| formula | symmetry | case | functional | γ_surf [J/m2] |
|---|---|---|---|---|
| TiTa2Nb2 | C2/m | (110) surface, 13.0 Å film | r2SCAN | 2.54 |